First-principles data

dangling bond of C3≡Si• type near the SiO₂ interface with both polar faces of 4H-SiC (model 3), 0.6 Å into the 4H-SiC from interface 1, the Si face, (0001), of 4H-SiC against SiO2, total charge 0, reaction: Si• + H2 → Si-H + H | RPBE + transition-state theory with a kT/h prefactor (remark: one path at one site in one model; the released atom ends up bonded, not free; the same calculation in HSE06 missed its lab check) | log10 of the zero-point-corrected reverse rate per second (at 125 °C) -8.4 | log10 of the zero-point-corrected reverse rate per second (at 400 °C) 0.6
Si3≡C• dangling bond near the Al₂O₃/4H-SiC(0001) interface, 1.0 Å into the 4H-SiC from interface 2, the C face, (000-1), of 4H-SiC against Al2O3, total charge +1, reaction: C-H → bare C + H in a nearby bond | r2SCAN + transition-state theory with a kT/h prefactor (remark: one path at one site in one model; the products have a lower arrangement; the same calculation in HSE06 missed its lab check) | log10 of the zero-point-corrected reverse rate per second (at 125 °C) -8.2 | log10 of the zero-point-corrected reverse rate per second (at 400 °C) 0.7
regular In-O bond near the interface of amorphous Al₂O₃ on bixbyite In₂O₃(001), 0.3 Å into the amorphous Al2O3 from interface 1, total charge 0, reaction: In-O + H2 → In-H + H-O | HSE06 + transition-state theory with a kT/h prefactor (remark: one path at one site in one model; the bonds that change differ from those named; the products have a lower arrangement; not checked against measurements) | log10 of the zero-point-corrected reverse rate per second (at 125 °C) 4.6 | log10 of the zero-point-corrected reverse rate per second (at 400 °C) 8.3
an O vacancy near the interface of amorphous HfO2 on amorphous In3GaZn2O8, 2.8 Å into the amorphous In3GaZn2O8 from interface 2, total charge +1, reaction: H in the O vacancy → the vacancy + H on a nearby anion | HISS + transition-state theory with a kT/h prefactor (remark: one path at one site in one model; the products have a lower arrangement; not checked against measurements) | log10 of the zero-point-corrected reverse rate per second (at 125 °C) 2.2 | log10 of the zero-point-corrected reverse rate per second (at 400 °C) 6.8